Computed values

DFT (PBEsol) gives La4Ir3Zn (Pmm2, No. 25) (+3% uniaxial strain along [100]) a volume of 23.9 A^3/atom.
MACE-MPA-0+D3(BJ) (machine-learned potential) gives Cu2AlGaO4 (R-3m, No. 166) a volume of 10.6 A^3/atom.
GFN1-xTB (tight binding) gives Ag2ZnCl4 (Aem2) a volume of 26.8 A^3/atom.
DFT (PBEsol) predicts that LaYMnRh2 (Pmmn, No. 59) has a volume of 20.2 A^3/atom.
DFT (PBEsol) predicts that CdMn3Se2Te2 (R3m, No. 160) (at 2 GPa) (remark: not the ground state) has a volume of 26.9 A^3/atom.
MACE-MPA-0 (machine-learned potential) gives LuGeTeO6 (P312) a volume of 12.5 A^3/atom.
r2SCAN meta-GGA gives Cs2TiClBr5 (I4mm, No. 107) a volume of 34.5 A^3/atom.
r2SCAN meta-GGA predicts that Al8SiCN4S2 (Amm2, No. 38) (-1.5% uniaxial strain along [100]) has a volume of 13.7 A^3/atom.
DFT (PBEsol) predicts that LuF3 (P63/m, No. 176) has a volume of 12.5 A^3/atom.
DFT (PBEsol) predicts that ZnIn4Sb4S (R3m, No. 160) has a volume of 31.8 A^3/atom.
HSE06 hybrid DFT gives Mg3NbAu4 (P4/mmm) a volume of 17.5 A^3/atom.
SG4 gives Cs2UO4 (Cmmm, No. 65) (+2% uniaxial strain along [100]) a volume of 26.6 A^3/atom.